Calculated properties

In₃GaP₄ in R3m, -1.5% uniaxial strain along [0001]
functional: LDA
hole effective mass (harmonic mean over directions): 0.209 m_0

InGaAl₃N₅ in R3m, +2% biaxial strain in the (0001) plane
functional: r²SCAN
hole effective mass (harmonic mean over directions): 0.716 m_0

W₃MoSe₇Te in Cm, +2.25% shear strain between [001] and [010]
functional: GFN1-xTB (tight binding)
hole effective mass (harmonic mean over directions): 1.005 m_0
E_strain: 2.243 meV per atom
shear component of the stress tensor: 1.677 GPa

ScGaN2 in P3m1
functional: rSCAN
remark: doubtful
hole effective mass (harmonic mean over directions): 0.778 m_0